We ran PET-OMAD-S (machine-learned potential) on Ru3Pd3Ge2Si in P-6 and found that its cell volume per atom is 14 Å³ per atom.
When Al$_3$P$_2$As in #119 (+2% (001) biaxial strain) is calculated with PBEsol, the cell volume per atom is 22 Å³ per atom.